Computed values

## methyl-terminated amorphous SiO2 with residual OH (2.8 Si-CH3 and 1.4 OH per nm²), a model of SiOCH, SiCl4 adsorbed, 1.45 nm² cell, gas at 10 Pa
transition-state theory on rev-vdW-DF2//r²SCAN+rVV10 results
remark: not checked against measurements; one patch of a glass that a learned potential made; the slab may have a lower form
log10 of the equilibrium fractional coverage by the intact molecule at 250 °C, ignoring reactions: -8.4

## TiN(111), with a full layer of NH in the places of the next N, Mo(CO)6 adsorbed, 0.93 nm² cell, gas at 10 Pa
transition-state theory on rev-vdW-DF2//r²SCAN+rVV10 results
remark: not checked against measurements
log10 of the equilibrium fractional coverage by the intact molecule at 250 °C, ignoring reactions: -9.6

## amorphous Al2O3 film surface with an areal OH density of 7.2/nm², bis(ethylbenzene)molybdenum adsorbed on a full inhibitor layer of (dimethylamino)trimethylsilane (bound by SiMe3(NMe2) + H* → SiC3H9* + C2H7N; 2.7 per nm²), 1.11 nm² cell, gas at 10 Pa
transition-state theory on r²SCAN+rVV10 results
remark: not checked against measurements; crowded by its periodic images; one patch of a glass that a learned potential made; the slab has a lower form; with estimated vibrations
log10 of the equilibrium fractional coverage by the intact molecule at 250 °C, ignoring reactions: -7.4

## bare W(110) surface, 1,2,4-triazole adsorbed, 1.13 nm² cell, gas at 10 Pa
transition-state theory on r²SCAN+rVV10 results
log10 of the equilibrium fractional coverage by the intact molecule at 250 °C, ignoring reactions: 0.0

## bare Ru(0001) surface, (cyclopentadienyl)tris(dimethylamido)hafnium adsorbed on a full inhibitor layer of pivalic acid (bound by tBuCOOH → C5H9O2* + ½ H2; 3.8 per nm²), 1.57 nm² cell, gas at 10 Pa
transition-state theory on r²SCAN+rVV10 results
remark: not checked against measurements; with estimated vibrations
log10 of the equilibrium fractional coverage by the intact molecule at 250 °C, ignoring reactions: -10.0

## bare C54 TiSi2(001) surface, HfCl4 adsorbed on a full inhibitor layer of butanethiol (bound by BuSH → C4H9S* + H*; 5.1 per nm²), less one molecule per cell,, 1.57 nm² cell, gas at 10 Pa
transition-state theory on rev-vdW-DF2//r²SCAN+rVV10 results
remark: not checked against measurements; it binds more strongly between the inhibitors; rates may be too high at low temperature; the slab has a lower form; with estimated vibrations
log10 of the equilibrium fractional coverage by the intact molecule at 250 °C, ignoring reactions: -9.3

## amorphous Ta2O5 with 4.7 OH per nm², Mo(C6H6)2 adsorbed, 1.27 nm² cell, gas at 10 Pa
transition-state theory on r²SCAN+rVV10 results
remark: not checked against measurements; a structure isn't fully relaxed; one patch of a glass that a learned potential made; the slab has a lower form
log10 of the equilibrium fractional coverage by the intact molecule at 250 °C, ignoring reactions: -2.5

## amorphous Si3N4 with 4.3×10¹⁴ cm⁻² NH2 and 4.3×10¹⁴ cm⁻² NH, HfCl4 adsorbed on a full inhibitor layer of acetylacetone (enol) (bound by Hacac + NH2* → C5H7O2* + NH3; 3.4 per nm²), 1.16 nm² cell, gas at 10 Pa
transition-state theory on rev-vdW-DF2//r²SCAN+rVV10 results
remark: not checked against measurements; one patch of a glass that a learned potential made; the slab has a lower form; with estimated vibrations
log10 of the equilibrium fractional coverage by the intact molecule at 250 °C, ignoring reactions: -2.2